Calculated properties

Pd replacing In in indium antimonide-I was studied in r2SCAN+rVV10, where its Bader charge on Pd for defect charge state q = 0 equals -0.42 e.